Simulation summary

[PBE] orthorhombic gallium(III) selenide: density = 4.75 g/cm³, energy above competing phases = 8 meV/atom, cohesive energy = 3.20 eV/atom; vs measured: Ga2Se3 (phase not stated): cohesive energy 3.37 eV per atom (heats of formation)